DFT results

| formula | space group | case | method | remark | integrated spin density summed over all Al sites [electrons] | integrated spin density summed over all Be sites [electrons] | integrated spin density summed over all H sites [electrons] | integrated spin density summed over all N sites [electrons] |
|---|---|---|---|---|---|---|---|---|
| wurtzite AlN | P63mc | Be on Al's site next to interstitial H, charge -1, spin 1/2, about Cs symmetry | HSE | this charge is never the stable one | 0.08 | 0.00 | 0.53 | 0.39 |